Simulation summary

Q: What does optB86b-vdW give for a two-layer WSSe stack with atomic planes Se, W, S, S, W, Se from bottom to top, under interlayer sliding from AbA BcB into AbA CaC stacking (at 2 GPa vertical pressure, sites listed from the bottom up, capitals for anions) (remark: not checked against measurements; sensitive to the choice of valence shells)?
A: The FK-model line energy of a shear stacking boundary is 1.293 eV/nm, the tensile-type domain boundary energy (Frenkel-Kontorova) is 2.035 eV/nm and the FK-model width of a tensile domain boundary is 4.92 nm.

Q: What does r2SCAN+rVV10 give for bilayer GaS (parallel, AbbA BccB → AbbA CaaC sliding) (strain: +4% biaxial, stacking order: bottom → top, anions: uppercase) (remark: not checked against measurements)?
A: The FK-model line energy of a shear stacking boundary is 0.728 eV/nm, the tensile-type domain boundary energy (Frenkel-Kontorova) is 1.142 eV/nm and the FK-model width of a tensile domain boundary is 6.06 nm.